Ti–O bond cleavage by F⁻ in the titanium silicate cluster model Ti(OSiH3)2(OH)-OSiH3 in aqueous solution, 3 further explicit waters, etchant at 1 mol/L, a path on which the metal first binds the new group / r2SCAN-D4/SMD//B3LYP-D4 (remark: this method missed its lab check; includes the metal's uptake of water; the metal may hold too few waters; forms with a further bridge, which can be much lower, were left out) / Gibbs energy of the reactant complex relative to the separated reactants (25 °C) 8.5 kJ/mol / Gibbs energy of the first transition state relative to the separated reactants (Ti-F forms, 25 °C) 19.7 kJ/mol / Gibbs energy of the first intermediate relative to the separated reactants (with the bond whole and a new group other than water on the metal, 25 °C) -15.8 kJ/mol / Gibbs energy of the second transition state relative to the separated reactants (H transfer, 25 °C) 18.1 kJ/mol / Gibbs energy of the second intermediate relative to the separated reactants (with the bond whole and a new group other than water on the metal, 25 °C) 12.7 kJ/mol / Gibbs energy of the product complex relative to the separated reactants (25 °C) 5.0 kJ/mol